1. OH-terminated amorphous Al$_{2}$O$_{3}$ (7.2 OH nm⁻²), reaction Mo(CO)6 → Mo(CO)5* + CO at a full inhibitor layer of methanethiol (bound by MeSH + OH* → CH3S* + H2O; 4.5 per nm²), simulation cell cross-section 1.11 nm²: ωB97M-V//r2SCAN+rVV10 (remark: not checked against measurements; one patch of a glass that a learned potential made; the slab has a lower form) ΔE$_{r}$ for forming the adsorbed products from the non-interacting reactants 1.06 eV, ΔE, separated reactants → separated products 1.24 eV